Simulation summary

Q: What does rev-vdW-DF2 give for NF3 adsorbed on Ru(0001), with a quarter layer of O in hcp hollows (2×2) (coverage 0.99 per nm², intact) (remark: at best metastable, as a reacted form is lower in r2SCAN+rVV10)?
A: The shortest N-Ru bond length between adsorbate and surface is 2.10 Å.

Q: What does HSE06-D3(BJ)//r2SCAN+rVV10 with a CCSD(T) cluster correction give for the etch step (*O)3Si(SH) + HF(g) + H2O(g) → (*O)2SiF(SH) + *OH + H2O(g) (HF breaking the Si-O back bond, with H2O as the proton's relay) on hydroxylated α-cristobalite SiO2(101) (4.9 OH/nm², single silanols) (1.63 nm² cell) (remark: not checked against measurements; a better way to the gas may need less)?
A: The E_des of the gaseous product is 0.49 eV.

Q: What does r2SCAN give for N_O in a-InGaZnO4 (at an O site originally bonded to Zn at 1.91 Å, In at 2.09 Å, In at 2.18 Å, In at 2.27 Å, Fermi level at the conduction band minimum, against ½N2 and ½O2) (remark: a learned potential made the glass; not checked against measurements, and a related check on crystals missed; a single hole may be bound too weakly; one site in one model)?
A: The energy of formation for charge state 0 is 4.77 eV.

Q: What does harmonic transition-state theory on rev-vdW-DF2 give for the reaction Rh(acac)* → Rh* + acac* on Rh(211) (acac: acetylacetonate) (remark: this method missed its lab check on barriers)?
A: The log10 of the forward rate coefficient in s⁻¹ at 200 °C is 7.6, the log10 of the forward rate coefficient in s⁻¹ at 300 °C is 8.5, the log10 of the forward rate coefficient in s⁻¹ at 400 °C is 9.2 and the log10 of the reverse rate constant in s⁻¹ at 300 °C, per site at unit coverages is 8.3.

Q: What does r2SCAN give for Cl on the Al site at the (112)[1-10] symmetric tilt grain boundary in θ-CuAl2 (most stable site, one solute atom per 0.83 nm²)?
A: The distance between the chlorine solute and its closest aluminum neighbor is 2.29 Å, the distance between the chlorine solute and its closest copper neighbor is 3.03 Å and the site volume of the Cl solute from Voronoi tessellation is 19.7 Å³.

Q: What does r2SCAN on r2SCAN+rVV10 geometries give for a surface Si atom (bonded to 3 N, and to Cl of the adsorbate; 0.4 Å below the adsorbate-free surface's top heavy atom; one of 3 alike) beside intact adsorbed BCl3 on β-Si3N4 (0001) surface without adsorbates (coverage 0.67 per nm²) (remark: the surface is metastable, as it has a lower form; at best metastable, as a reacted form is lower)?
A: The ground-state QTAIM charge of Si is 2.94 e and the Bader charge on core-ionised Si, counting the hole's positive charge is 2.69 e.

Q: What does r2SCAN on r2SCAN+rVV10 geometries give for an N atom (in C3H3N2; bonded to 2 C, and to 2 Mo of the surface) of reacted imidazole (split into C3H3N2 (on Mo) and H (on Mo)) on O-covered Mo(110) (0.50 ML, threefold sites, 2×1) (coverage 0.89 per nm²) (remark: other products may be lower)?
A: The ground-state QTAIM charge of N is -1.37 e, the Bader charge on core-ionised N, counting the hole's positive charge is -1.24 e and the Bader electron gain ΔN of the adsorbate in response to core ionization (overestimates the transferred charge) is 0.67.

Task: estimate the HSE06-D3(BJ)//r2SCAN+rVV10 result for the etch step Br2(g) → Br (on 1 Ga) + Br (on 1 N) (Br2 breaking its Br-Br bond) on bare (10-10)-oriented GaN substrate (0.99 nm² cell) (remark: not checked against measurements; a lower path may exist).
Answer: E(TS) − E(adsorbed reactants) 0.11 eV, barrier height relative to the separated reactants -1.21 eV and E_a (reverse) 1.01 eV